Calculated properties

- KTi₂TaO₆ (No. 99): MACE-MPA-0 (machine-learned potential) (remark: not the ground state) cell volume per atom 14.6 Å3/atom
- SnPt₂TeS₂Se₃, sheet: DFT-PBEsol (remark: doubtful) CBM depth below vacuum 4.69 eV
- LaCu₂ (No. 191), at 2 GPa: DFT-PBE (remark: without LO-TO splitting) ω_max(Γ) 187 cm-1
- ordered PbS₀.₇₅Se₀.₂₅ (No. 65), (001)-plane biaxial strain: +3%: DFT-PBE unit-cell edge length a 8.831 angstrom, unit cell dimension b 12.49 angstrom, lattice parameter c 4.196 angstrom, D_calc 7.206 g/cm3, average nearest-neighbor distance ⟨d_NN⟩ 3.034 angstrom, shortest Se–neighbor distance in the first coordination shell 3.091 angstrom
- Zr₃Ge₃N₈ (No. 44): DFT-PBE D_calc 5.724 g/cm3, average nearest-neighbor distance ⟨d_NN⟩ 1.983 angstrom, unit-cell edge length a 6.011 angstrom, unit cell dimension b 6.317 angstrom, lattice parameter c 9.223 angstrom, average distance from the Zr site to the atoms in its nearest-neighbour shell 2.173 angstrom
- alpha-gallium arsenate, (11-20)-plane biaxial strain: -3%: PBE0@PBE calculated E_gap 5.67 eV
- Ni₅Au₃ (No. 139), (110)-plane biaxial strain: -3%: DFT-PBE electronic density of states near the Fermi level (within about 0.2 eV) 1.452 states/eV per atom, spin polarization near the Fermi level -71.24 %, maximum site-projected spin moment 0.580 μ_B, E_strained − E_unstrained 16.46 meV atom⁻¹, mean in-plane stress σ_∥ (positive = tensile) -6.976 GPa
- molybdenum monoarsenide (No. 109), (001)-plane biaxial strain: -1%: DFT-PBEsol electronic density of states near the Fermi level (within about 0.2 eV) 0.719 states/eV per atom, ⟨v_F⟩ 3.291 10⁵ m/s, E_strained − E_unstrained 3.395 meV atom⁻¹, mean in-plane stress σ_∥ (positive = tensile) -3.350 GPa
- MgBiSbSe₄ (No. 12), +2% [100] uniaxial strain: MACE-MPA-0+D3(BJ) (machine-learned potential) cell volume per atom 26.3 Å3/atom
- ordered WReSe₀.₅Te₃.₅ (No. 6): rev-vdW-DF2 calculated E_gap 0.00 eV
- Sr₃SiSe (No. 156), at 4 GPa: PBE+D3(BJ) (remark: doubtful) hole effective mass m_h* harmonically averaged over directions 0.345 m_e
- SnZrO₃ (No. 160): SevenNet-l3i5 (machine-learned potential) formation energy from the elements -2.42 eV per atom